DFT results

1. monoclinic CuPtTe4 (space group P2/m), Ag-for-Cu substitution, site fraction 1/8: r2SCAN DOS within ~0.4 eV of E_F 0.465 states/eV per atom